Computed values

Calculations on a neutral vacancy on the Ag sublattice in Ag3InTiSe4 (P-43m) (simulation box of 36 atoms) with r2SCAN yield an average outward relaxation of the first-neighbor shell around the defect of -0.113 Å and a maximum atomic displacement in the host lattice of 0.115 Å.
With r2SCAN, we obtain for a neutral vacancy on the Cd sublattice in CdHgZn2S4 (I-4) (simulation box of 32 atoms) an average outward relaxation of the first-neighbor shell around the defect of -0.062 Å and a maximum atomic displacement in the host lattice of 0.166 Å.
With r2SCAN, we obtain for a neutral vacancy on the Mo sublattice (site 1 of 4) in WMo7 (P4/mmm) (simulation box of 32 atoms) an average outward relaxation of the first-neighbor shell around the defect of -0.012 Å and a maximum atomic displacement in the host lattice of 0.033 Å.
Calculations on a neutral vacancy on the Ge sublattice (next to 2 Ge and 2 Pb) in PbGe3 (P-4m2) (simulation box of 32 atoms) with PBEsol yield an average outward relaxation of the first-neighbor shell around the defect of -0.428 Å and a maximum atomic displacement in the host lattice of 0.633 Å.